DFT results

With r2SCAN, we obtain for LiAgInCl3 [Imm2] (remark: doubtful: the cell and its end members may not have kept one structure) an energy of mixing from Li2InCl3 and Ag2InCl3 in the Immm structure of 4.643 meV/atom.